Calculated properties

According to hybrid DFT (HSE06), CaZnSiTe₄ (I4̄, No. 82) has a calculated band gap of 2.2 eV.

According to WC, HfTaNbSi₆ (P2, No. 3) has a volume of 15 Å³/atom.

According to DFT (r2SCAN), Y2Ni2Cu (Immm) has an elastic Debye temperature of 255.4 K.

At the hybrid DFT (HSE06) level, MgScCu2 (P63/mmc) (on the lattice of MgLaCu2) shows a calculated band gap of 0.0 eV.